Crystal, Symmetry, Case, Functional, Remark, Result
cubic YBO3, Pm-3m, -, TPSS, -, harmonic average of the effective mass of holes over crystal directions 0.704 mₑ
rhombohedral BaSrZr2O6, R3m, "+2.25% biaxial strain in the (0001) plane, other dimensions held", DFT-PBEsol, -, harmonic average of the effective mass of holes over crystal directions 1.355 mₑ; strain energy 15.49 meV atom⁻¹; average in-plane stress (tensile positive) 7.644 GPa
rhombohedral H2TaNbO6, R-3, -, DFT-PBEsol, -, harmonic average of the effective mass of holes over crystal directions 0.740 mₑ
ZrGe2N4, R3m, -, GLLB-SC, doubtful, harmonic average of the effective mass of holes over crystal directions 0.646 mₑ
corundum-type In2O3, -, -, PW91, doubtful, harmonic average of the effective mass of holes over crystal directions 1.689 mₑ
tetragonal BaGeF4, P4/nmm, -, rev-vdW-DF2, -, harmonic average of the effective mass of holes over crystal directions 2.136 mₑ
rhombohedral ordered CdS0.6Se0.4, R3m, -, DFT-PBEsol, -, harmonic average of the effective mass of holes over crystal directions 0.245 mₑ
monoclinic Al6P2As3Sb, Cm, "+1.6% uniaxial strain along [001], other dimensions held", DFT-PBE, -, harmonic average of the effective mass of holes over crystal directions 0.280 mₑ; strain energy 2.623 meV atom⁻¹; axial stress under uniaxial loading (tensile positive) 2.205 GPa
rhombohedral Na2TiMoO6, R3, +3% biaxial strain in the (0001) plane, DFT-PBEsol, doubtful, harmonic average of the effective mass of holes over crystal directions 2.111 mₑ
monoclinic SnGe2Si3N8, Pm, -, DFT-PBEsol, doubtful, harmonic average of the effective mass of holes over crystal directions 2.005 mₑ
willemite-II Si3N4, -, "+2.4% uniaxial strain along [111], other dimensions held", GFN1-xTB (tight binding), doubtful, harmonic average of the effective mass of holes over crystal directions 2.446 mₑ
InGaSSe, -, "atomically thin sheet, +1% uniaxial strain along a shortest lattice vector", PBEsol+D3(BJ), -, harmonic average of the effective mass of holes over crystal directions 0.274 mₑ; strain energy 0.574 meV atom⁻¹; 2D uniaxial stress σ (positive in tension) 0.590 N/m
trigonal KMgNiO6I, P312, "+3.6% biaxial strain in the (0001) plane, other dimensions held", DFT-PBEsol, doubtful, harmonic average of the effective mass of holes over crystal directions 8.160 mₑ
rhombohedral KCuBrI, R3m, at 1.5 GPa, DFT-PBE, doubtful, harmonic average of the effective mass of holes over crystal directions 0.784 mₑ
trigonal Ga5AlAs6, P31m, -, DFT (LDA), -, harmonic average of the effective mass of holes over crystal directions 0.113 mₑ
Ge2SSe, Pmn21, "+2.4% biaxial strain in the (010) plane, other dimensions held", rev-vdW-DF2, doubtful, harmonic average of the effective mass of holes over crystal directions 0.432 mₑ
tetragonal NaCuHfN2, P-4m2, -, DFT-r2SCAN, -, harmonic average of the effective mass of holes over crystal directions 1.505 mₑ
monoclinic SiCO4, P2_1, -, WC, -, harmonic average of the effective mass of holes over crystal directions 2.463 mₑ
orthorhombic ordered Ga0.2Al0.8P, Imm2, -1% uniaxial strain along [010], DFT-PBE, -, harmonic average of the effective mass of holes over crystal directions 0.321 mₑ; strain energy 0.830 meV atom⁻¹; axial stress under uniaxial loading (tensile positive) -1.277 GPa
orthorhombic SrPbTi2O6, Pmm2, -, DFT-r2SCAN, doubtful, harmonic average of the effective mass of holes over crystal directions 0.979 mₑ
tetragonal NaGaTe2, I4/mcm, at 1 GPa, TASK, -, harmonic average of the effective mass of holes over crystal directions 0.504 mₑ
tetragonal Pb2Hg3S5, I-4m2, -, DFT-PBEsol, doubtful, harmonic average of the effective mass of holes over crystal directions 0.493 mₑ
K6ZnTe4, P63mc, -1% biaxial strain in the (0001) plane, DFT-PBE, -, harmonic average of the effective mass of holes over crystal directions 0.841 mₑ; strain energy 0.796 meV atom⁻¹; average in-plane stress (tensile positive) -0.301 GPa
monoclinic Ag3PO4, C2/c, -1% biaxial strain in the (010) plane, DFT (LDA), -, harmonic average of the effective mass of holes over crystal directions 1.533 mₑ